First-principles data

r²SCAN+U predicts that W2CrYO8 [P2/c] has a rms displacement at 298 K (Y, a) of 0.076 Å, a rms displacement at 298 K (Y, b) of 0.071 Å, a rms displacement at 298 K (Y, c) of 0.075 Å, a rms displacement at 298 K (Cr, a) of 0.061 Å, a rms displacement at 298 K (Cr, b) of 0.067 Å and a rms displacement at 298 K (Cr, c) of 0.064 Å. r2SCAN gives ThLi2P2 [P-3m1] a rms displacement at 298 K (Li, c) of 0.113 Å, a rms displacement at 298 K (Li, perpendicular to c) of 0.127 Å, a rms displacement at 298 K (Th, c) of 0.083 Å, a rms displacement at 298 K (Th, perpendicular to c) of 0.069 Å, a rms displacement at 298 K (P, c) of 0.083 Å and a rms displacement at 298 K (P, perpendicular to c) of 0.082 Å. r²SCAN+U gives IrSnCrO6 [P42nm] a rms displacement at 298 K (O, c) of 0.059 Å and a rms displacement at 298 K (O, perpendicular to c) of 0.072 Å. r2SCAN gives InPdTh [P-62m] a rms displacement at 298 K (Th, c) of 0.083 Å, a rms displacement at 298 K (Th, perpendicular to c) of 0.083 Å, a rms displacement at 298 K (Pd, c) of 0.097 Å, a rms displacement at 298 K (Pd, perpendicular to c) of 0.095 Å, a rms displacement at 298 K (In, c) of 0.086 Å and a rms displacement at 298 K (In, perpendicular to c) of 0.085 Å.